Within r²SCAN+rVV10, the reaction Mo(NtBu)2(NMe2)2 → Mo(NtBu)2(NMe2)* + NMe2* (Mo(NtBu)2(NMe2)2 = bis(tert-butylimido)bis(dimethylamido)molybdenum) at a full inhibitor layer of trimethoxy(propyl)silane (bound by Si(nPr)(OMe)3 → SiC5H13O2* + CH2O* + ½ H2; 2.0 per nm²), less one molecule per cell, on clean tungsten (110) surface (in-plane cell area 1.48 nm²) (remark: not checked against measurements; the reference layer relaxed to a lower form) is found to have a reaction energy (from the separated reactants to the adsorbed products) of -2.00 eV. O interstitial near the interfaces of HfO2 on SiO2 on Si(001) (0.6 Å into the Si from interface 1, the upper (001) face of Si against SiO2, bonded to 2 Si at charge 0, bonded to 2 Si at charge -2) was studied in HSE06 hybrid DFT (remark: one site in one model), where its net spin moment (charge state 0) equals 0.00 μB, its length of the O atom's shortest bond, to Si (charge state 0) equals 1.615 Å and its intrinsic atomic orbital (IAO) charge of the O atom (charge state 0) equals -0.90 e. gaseous Rh(CO)(N2) (name: carbonyl(dinitrogen)rhodium) was studied in ωB97X-D3(BJ), where its zero-point energy equals 0.415 eV, its lowest harmonic wavenumber equals 65 cm-1 and its highest harmonic wavenumber equals 2454 cm-1. Within HSE06 on r²SCAN geometries, a Ga atom (bonded to 4 O; 3.72 Å from the defect) at an O vacancy (charge +2; the missing O was bonded to 2 In and 2 Zn; nearest metals In at 2.4 Å, Zn at 2.4 Å, Zn at 2.5 Å, In at 2.7 Å and Ga at 3.4 Å) in low-density amorphous InGaZnO4 (5.24 g/cm³) (remark: such values missed their lab check; a learned potential made the glass) is found to have a quadrupole coupling C_Q of ⁷¹Ga of 23.7 MHz. Slip by 1/2[1-10] on (111) in BP (F-43m) (in the shuffle set) was studied in HSE06 on r²SCAN geometries (remark: not checked against measurements), where its unstable stacking fault energy (relaxed only along the normal) equals 3944 mJ/m². the fcc Rh(111) / 12.4 N atoms per nm² / fcc Rh(111) junction (listed from the bottom up, close-packed rows parallel, the two leads twinned) was studied in PBEsol + Landauer transport (remark: the same calculation in r2SCAN missed its lab check on sharp joins of pure metals; an idealized interface), where its specific resistance equals 0.784 fΩ m², its mean electron reflection probability equals 62.9 % and its Landauer conductance per area equals 0.8031 ×10¹⁵ S/m². A Ti atom (bonded to 6 N at 2.09 to 2.15 Å; 4.2 Å into the electrode from the electrode's outer plane) in a stack of TiN(001)/monoclinic ZrO2(010)/TiN(001) capacitor was studied in r2SCAN meta-GGA (remark: one small model of the interface; the stack has a lower, rebuilt form; the stack's own moments are left out), where its Bader charge of Ti (ground state) equals 1.83 e. Within scalar-relativistic MP2, a two-atom system of uncharged Ne and Sc in free space (lowest electronic state found, relative to the separated-atom limit) (remark: not checked against measurements) is found to have an interaction energy (1.5 Å apart) of 5.967 eV, an interaction energy (1.6 Å apart) of 3.907 eV, an interaction energy (1.8 Å apart) of 1.800 eV, an interaction energy (2 Å apart) of 0.964 eV, an interaction energy (2.2 Å apart) of 0.568 eV and an interaction energy (2.4 Å apart) of 0.374 eV. Within rev-vdW-DF2, the reaction MoO(acac)2(OH)* → MoO2(acac)2* + H* on Mo(321) (acac: acetylacetonate) (remark: this method missed its lab check) is found to have an activation barrier from the adsorbed reactant of 0.80 eV. Within r²SCAN + Landauer transport, the Σ37 (610)[001] symmetric tilt grain boundary in CsCl-type IrAl (remark: this method missed its lab check on pure metals' clean boundaries; may not be converged) is found to have a specific resistance of 4.92 fΩ m², a mean electron reflection probability of 61.3 % and a Landauer conductance per area of 0.1246 ×10¹⁵ S/m². amorphous indium zinc oxide (In:Zn = 1:5 in atomic ratio) with interstitial oxygen (at a site where it rests at charge 0 as a peroxide ion, with O bonded to In at 2.13 Å, In at 2.44 Å, and O bonded to Zn at 1.97 Å, Zn at 2.07 Å, In at 2.22 Å, Fermi level at the conduction band minimum, against ½O2) was studied in HSE06 hybrid DFT (remark: a learned potential made the glass; not checked against measurements, and a related check on crystals missed; one site in one model), where its formation energy (charge 0) equals 0.85 eV and its formation energy (charge -2) equals -1.10 eV. Within rev-vdW-DF2, CH2CHCH2/CoSi2(110) with mixed Co/Si termination is found to have a net Bader charge on the adsorbate of -0.85 e, a work function change on adsorption (one adsorbate per 1.21 nm²) of -0.52 eV and a highest harmonic wavenumber of the adsorbate of 3046 cm-1.